First-principles data

cubic C6K2TaZr (Fm-3m, #225) by r²SCAN -> density 4.207 g/cm³, mean distance to the nearest neighbour 2.322 Å, lattice constant a 8.737 Å, mean distance from the C site to its 2 nearest neighbours 2.184 Å
tetragonal BaLa5S8 (I-4, #82) by r²SCAN -> density 5.202 g/cm³, mean distance to the nearest neighbour 2.939 Å, lattice constant a 8.878 Å, lattice constant c 8.816 Å, mean distance from the Ba site to its 8 nearest neighbours 3.154 Å
monoclinic Ge3SrTe4 (Pm, #6) by HSE -> density 5.631 g/cm³, mean distance to the nearest neighbour 2.811 Å, lattice constant a 4.435 Å, lattice constant b 4.292 Å, lattice constant c 12.76 Å, β of the conventional cell 97.72 °
tetragonal cesium tetrafluoromanganate(II) (I4/mmm, #139) by HSE (remark: not the ground state) -> density 4.659 g/cm³, mean distance to the nearest neighbour 2.403 Å, lattice constant a 4.371 Å, lattice constant c 14.80 Å, mean distance from the F site to its first shell of neighbours 2.155 Å; vs observed: a = 4.31, c = 14.63 Å (tetragonal, high-temperature form, X-ray powder diffraction)
rhombohedral Ca4HgSe5 (R-3m, #166) by r²SCAN -> density 4.856 g/cm³, mean distance to the nearest neighbour 2.950 Å, lattice constant a 4.200 Å, lattice constant c 50.76 Å, mean distance from the Hg site to its 6 nearest neighbours 2.905 Å
rhombohedral Mg7S5Se2 (R-3m, #166) by r²SCAN -> density 3.164 g/cm³, mean distance to the nearest neighbour 2.626 Å, lattice constant a 3.727 Å, lattice constant c 63.92 Å, mean distance from the Mg site to its 6 nearest neighbours 2.636 Å
K4Ca4AsP3 (P-1) by HSE -> density 2.094 g/cm³, mean distance to the nearest neighbour 3.007 Å, lattice constant a 9.069 Å, lattice constant b 9.082 Å, lattice constant c 10.10 Å
triclinic C7H6BrN3O4S2 (P1, #1) by r²SCAN+D3(BJ) -> density 2.163 g/cm³, mean distance to the nearest neighbour 1.258 Å, lattice constant a 4.840 Å, lattice constant b 6.422 Å, lattice constant c 8.903 Å, mean distance from the Br site to its first shell of neighbours 1.888 Å